Computed values

Ir<sub>Al</sub> in sapphire (Al<sub>2</sub>O<sub>3</sub>) (charge +3, spin 3/2, about C3 symmetry, nucleus: O with 4 Al at 1.78 to 1.99 Å, 3.79 Å from the atom with the most spin, mean of 3 alike) was studied in PBEsol on HSE06 geometries, where its isotropic hyperfine interaction with the oxygen-17 nucleus equals -1.00 MHz, its anisotropic part b of the ¹⁷O hyperfine interaction (A∥ = a<sub>iso</sub> + 2b) equals -0.86 MHz, its nuclear quadrupole coupling constant of ¹⁷O equals 2.06 MHz and its site spin magnetisation (Voronoi-cell integration) equals 0.013 electrons. Within HSE06, Ce<sub>Hf</sub> in ordered Hf<sub>0.5</sub>Zr<sub>0.5</sub>O<sub>2</sub> (Cmmm) (remark: this charge state isn't settled) is found to have a shortest Ce–O separation, defect charge +2 of 2.10 Å and an off-center displacement of Ce (charge state +2) of 0.51 Å. Fe<sub>Zn</sub> in ordered Mg<sub>0.25</sub>Zn<sub>0.75</sub>Se (P-43m) (atomically ordered alloy) was studied in DD-RSH-CAM (remark: less sure for a partly filled d or f shell; this method missed its lab check), where its ε(0/+) − E<sub>v</sub> equals 0.75 eV and its E<sub>c</sub> − ε(0/+) equals 2.62 eV. Within harmonic transition-state theory on optB88-vdW//rev-vdW-DF2, ScI<sub>3</sub>* + H* → ScI<sub>2</sub>* + HI* over the Al/Sc-terminated (111) face of Al<sub>3</sub>Sc at an initial H coverage of 10.3 nm⁻² (simulation cell of 1.16 nm² in the surface plane) (remark: the same calculation in rev-vdW-DF2 missed its lab check on clean surfaces' barriers; the path's real top is probably higher; only an estimate, as no saddle converged; may be too fast, as any rise to the separated fragments isn't counted) is found to have a log10 of the forward rate constant in site⁻¹ s⁻¹ at 200 °C and unit coverages of -11.8, a log10 of the forward rate constant in site⁻¹ s⁻¹ at 300 °C and unit coverages of -7.2 and a log10 of the forward rate constant in site⁻¹ s⁻¹ at 400 °C and unit coverages of -3.9. Within ωB97M-V//r2SCAN+rVV10, acetylacetone (enol) adsorbed on AlN(0001), with three F for every four top Al atoms (molecular adsorption, coverage 1.00 nm⁻²) (remark: not checked against measurements; the slab has an unscreened polarization field; a bond of the surface opens) is found to have an adsorption energy (negative if bound) of -3.90 eV. Within LAK on r2SCAN geometries, Sb-doped Si<sub>3</sub>Ge (P-4m2, 0.521% of Si sites substituted, 1.9×10²⁰ cm⁻³) (ordered alloy, charge-neutral dopants repeated periodically, Si_2Ge_2-coordinated site, cell at the pristine-host r2SCAN lattice, site symmetry mm2 (C2v), spin-orbit omitted) (remark: not checked against measurements; another form is close in energy, and other methods may prefer it) is found to have a free electrons per dopant of 1. Within HSE06 on r2SCAN geometries, an O atom (bonded to 3 In and 1 Ga; 3.56 Å from the defect) at an O vacancy with one H 2.6 Å away (charge -1; as H on metal; the missing O was bonded to 1 In, 1 Ga and 1 Zn; the metals nearest to the vacant site are In at 1.5 Å, Ga at 1.6 Å, Ga at 2.6 Å, Ga at 3.5 Å and Ga at 3.6 Å) in amorphous InGaZnO<sub>4</sub> (remark: such values missed their lab check; a learned potential made the glass; the structure isn't a minimum in HSE06; metals trap two of the electrons, and in HSE06 such forms are almost never as stable as charge +1) is found to have a C_Q(¹⁷O) of -2.39 MHz. Within rev-vdW-DF2//r2SCAN+rVV10, NO adsorption on clean P6_3mc ZnO(10-10) (molecular adsorption, coverage 0.75 nm⁻²) (remark: not checked against measurements) is found to have an adsorption energy (negative if bound) of -0.54 eV. Within r2SCAN + harmonic transition-state theory, He<sub>i</sub> diffusion in Ti<sub>5</sub>Si<sub>3</sub> (P6<sub>3</sub>/mcm) (in a 1 bar helium atmosphere, along [001] where transport is fastest, solute assumed to remain dilute and form no compounds) (remark: not checked against measurements) is found to have a base-10 logarithm of the permeability in atoms per meter per second at 100 °C of -18.6, a base-10 logarithm of the permeability in atoms per meter per second at 400 °C of -2.6 and a base-10 logarithm of the permeability in atoms per meter per second at 800 °C of 4.8. the reactant complex of the gas-phase abstraction Ir(Me-amd)(CO)2 + Cl → Ir(CH3NC(CH2)NCH3)(CO)2 + HCl (doublet; Me-amd: N,N'-dimethylacetamidinate) was studied in PBE0-D3(BJ)//ωB97X-D3(BJ) (remark: not checked against measurements), where its 298 K enthalpy referenced to the isolated reactants equals -182.3 kJ mol⁻¹. a bilayer of GaSe-type GaInSe2 (Se-In-Ga-Se from the bottom) on SnSe2 in AbC AbbA stacking (sites lettered from the bottom, anions in capitals, strained to a common lattice) was studied in LDA (remark: not checked against measurements), where its van der Waals gap (distance between facing atomic planes) equals 2.828 Å, its potential step ΔV (upper minus lower vacuum) equals 338.5 mV, its rigid-layer shear (C) mode frequency equals 17.3 1/cm and its ω<sub>LBM</sub> (rigid layers) equals 26.4 1/cm. Within transition-state theory on HSE06-D3(BJ) on r2SCAN+rVV10 geometries, one Ne atom on free-standing monolayer 1H-MoS2 with a vacancy of one Mo and all its six S neighbours (remark: not checked against measurements; the empty opening is metastable; rough, by a factor of ten or more; no tunnelling) is found to have a log10(k/s⁻¹) for crossing the permeation barrier, per pore, from the gas at 1 bar and 25 °C of 0.3 and a log10(k/s⁻¹) for crossing the permeation barrier, per pore, from the gas at 1 bar and 400 °C of 4.0. the reaction Co(CH3CH(CH3)NC(CH2)NCH(CH3)CH3)(iPr-amd)* → Co(iPr-amd)* + CH3CH(CH3)NC(CH2)NCH(CH3)CH3* on Co/Si-terminated CoSi2(110) (iPr-amd: N,N'-diisopropylacetamidinate) was studied in RPBE//rev-vdW-DF2 (remark: this method puts whole depositions too far uphill), where its ΔE of reaction with adsorbates at infinite separation equals -2.26 eV. Within RPBE//r2SCAN+rVV10, the reaction Al* + 3 F* + 3 Hacac(g) → Al vacancy + Al(acac)3(g) + 3 HF(g) at a top Al atom (originally bonded to 6 F) on α-AlF3(01-12) at its sixfold site (1.92 nm² cell) (remark: r2SCAN+rVV10 missed its lab check on which materials etch) is found to have an overall reaction energy per atom removed of 3.11 eV. Within RPBE//rev-vdW-DF2, surface decomposition of SiCl<sub>3</sub>OH* to SiCl<sub>2</sub>OH* + Cl* on the Si termination of Mo<sub>5</sub>Si<sub>3</sub>(110) is found to have an apparent activation energy relative to the gas-phase reactant of 1.01 eV. Within r2SCAN, Al-site Ni at the [1-10] symmetric tilt Σ3 (111) grain boundary in CsCl-type IrAl (area per solute atom of 0.62 nm²) (remark: not checked against measurements; the fracture surfaces are metastable) is found to have a solute-induced change in the work of separation per solute atom in the Rice-Wang model, lowest-energy site on either fracture surface (negative = embrittling) of -0.07 eV, a ΔW<sub>sep</sub> per unit area with the solute on its preferred fracture surface, at the most stable site of -0.02 J/m^2 and an energy to transfer the solute from a substitutional site in bulk IrAl to its most stable site on either fracture surface of 0.44 eV.